H<sub>2</sub>O<sub>2</sub>* → 2 OH* on O-precovered Mo(110) (10.7 O/nm²), surface cell area 1.12 nm²; optB88-vdW//rev-vdW-DF2 (remark: the same calculation in rev-vdW-DF2 missed its lab check on clean surfaces' barriers; the layer has a lower arrangement that the search missed; no saddle, as the path falls straight to the products; the top lies below the separated reactants or products); E<sub>max</sub>(proposed path) − E(separately adsorbed products) 5.09 eV
reaction AlH(CH3)2* → Al(CH3)2* + H* on Al-terminated γ-TiAl(110) precovered with 3.7 CH3CH(CH3)O per nm², surface cell area 1.37 nm²; r2SCAN+rVV10//rev-vdW-DF2 (remark: the same calculation in rev-vdW-DF2 missed its lab check on clean surfaces' barriers; the layer rearranges into a higher form than its reference, and a lower one may exist; the search may have missed a lower arrangement of the layer; the barrier may be far too high, as the top wasn't joined to the reactant; no saddle, as the path falls straight to the products; the slab's lower magnetic state isn't used; further bonds break past the saddle); E<sub>max</sub>(proposed path) − E(separately adsorbed products) 1.53 eV
SiH<sub>2</sub>Cl<sub>2</sub>* → SiH<sub>2</sub>Cl* + Cl* step on Si-terminated TaSi<sub>2</sub>(10-12) at a CH<sub>3</sub> precoverage of 7.9 nm⁻², surface cell area 1.53 nm²; RPBE//rev-vdW-DF2 (remark: the surface itself rearranges; the layer has a lower arrangement that the search missed; the layer rearranges into a higher form than its reference, and a lower one may exist; the barrier may be far too high, as the top wasn't joined to the reactant; no saddle, as the path falls straight to the products; further bonds break past the saddle); E<sub>max</sub>(proposed path) − E(separately adsorbed products) 3.00 eV